DFT results

| compound | symmetry | system | functional | remark | ΔEf [eV] |
|---|---|---|---|---|---|
| orthorhombic Mg₂Pt₅Sb | Pbam, no. 55 | neutral point defect Mg_Sb, 32 atoms per supercell, pure elements as reference | r²SCAN | - | -1.29 |
| MgCd3ZnTe5 | Cm | neutral Zn-on-Te antisite (next to 3 Cd and 1 Zn), 30-atom cell, from the pure elements | WC | doubtful: it includes the strain energy of another functional's geometry | 3.13 |
| cubic BaIn₂O₄ | Fd3̄m, no. 227 | neutral point defect Va_Ba, 28 atoms per supercell, pure elements as reference | GGA-PBEsol | - | 8.45 |
| rhombohedral Ba₂LaRuO₆ | R3̄, no. 148 | neutral point defect La_Ba, 30 atoms per supercell, pure elements as reference | r2SCAN+rVV10 | not the ground state; doubtful: it includes the strain energy of another functional's geometry | -1.13 |
| PbFCl-type BaFCl | - | neutral point defect Baᵢ, 24 atoms per supercell, pure elements as reference | LDA | doubtful: it includes the strain energy of another functional's geometry | 5.00 |
| orthorhombic Cd₄Se₃Te | Amm2, no. 38 | neutral point defect Va_Cd (next to 4 Se), 32 atoms per supercell, pure elements as reference | PET-OMat-S (machine-learned potential) | - | 2.95 |
| rock-salt LaS | Fm3̄m, no. 225 | neutral point defect Hᵢ, sulfur-rich, 32 atoms/cell | r2SCAN+SOC | doubtful: it includes the strain energy of another functional's geometry | -0.10 |
| cubic Sr₃AlO | Pm3̄m, no. 221 | neutral point defect Hᵢ, 40 atoms per supercell, pure elements as reference | mBEEF | doubtful: it includes the strain energy of another functional's geometry | -0.69 |
| Ca9Bi3N2 | P-3m1 | neutral Ca vacancy (13-fold site), 28-atom cell, from the pure elements | HSE | doubtful: it includes the strain energy of another functional's geometry | 0.18 |
| Y3Sc4N7 | R-3m | neutral Y interstitial, 42-atom cell, from the pure elements | GGA-PBEsol | doubtful: it relaxed to a cell whose proportions differ from the given one's by over 8% | 5.51 |
| orthorhombic ScHfZr₆ | Amm2, no. 38 | neutral point defect Va_Hf, 32 atoms per supercell, pure elements as reference | HSE | doubtful: it includes the strain energy of another functional's geometry | 2.87 |
| orthorhombic Pt₃Sn₂ | Cmcm, no. 63 | neutral point defect Va_Pt (9-fold site), platinum-rich, 30 atoms/cell | optB88-vdW | doubtful: it includes the strain energy of another functional's geometry | 0.53 |
| MnFe2Al | F-43m | neutral Al vacancy, 32-atom cell, from the pure elements | HSE | doubtful: it includes the strain energy of another functional's geometry | 0.72 |
| monoclinic SnSi₃ | Pm, no. 6 | neutral point defect Va_Sn (site 1 of 3), silicon-rich, 24 atoms/cell | r²SCAN | - | 1.42 |
| Cs3MnO3 | P1 | neutral Cs vacancy (5-fold site), 28-atom cell, from the pure elements | LDA | doubtful: it includes the strain energy of another functional's geometry | 1.01 |
| trigonal GaBAs₂ | P3m1, no. 156 | neutral point defect B_As (site 2 of 6), 48 atoms per supercell, pure elements as reference | BEEF-vdW | - | 2.42 |
| hexagonal Ta₂NbWS₈ | P6̄m2, no. 187 | neutral point defect Va_S (site 3 of 4), 36 atoms per supercell, pure elements as reference | mBEEF | doubtful: it includes the strain energy of another functional's geometry | 2.18 |
| tetragonal BaMg₂AuZn | I4mm, no. 107 | neutral point defect Va_Ba, 25 atoms per supercell, pure elements as reference | GGA-PBEsol | - | 2.81 |
| ZrTi₂Se₆ | - | neutral point defect Va_Ti in a sheet, 27 atoms per supercell, pure elements as reference | AM05 | doubtful: it includes the strain energy of another functional's geometry | 4.87 |
| trigonal MgCdZn₆O₈ | P3m1, no. 156 | neutral point defect Va_O (site 3 of 4), 32 atoms per supercell, pure elements as reference | WC | doubtful: it includes the strain energy of another functional's geometry | 4.73 |
| tetragonal SrPtZn | P4/nmm, no. 129 | neutral point defect Sr_Zn, 24 atoms per supercell, pure elements as reference | MACE-MPA-0 (machine-learned potential) | - | 0.90 |
| rhombohedral VZn₃Ga₃ | R3̄m, no. 166 | neutral point defect Va_V, 28 atoms per supercell, pure elements as reference | MS-B86bl | doubtful: it includes the strain energy of another functional's geometry | 2.38 |
| Ba3SnO | Imma | neutral Ba vacancy (12-fold site), 30-atom cell, from the pure elements | r2SCAN+rVV10 | - | 2.10 |
| Ca2HfPt7P3 | I-4m2 | neutral Ca interstitial, 26-atom cell, from the pure elements | r²SCAN | - | 0.96 |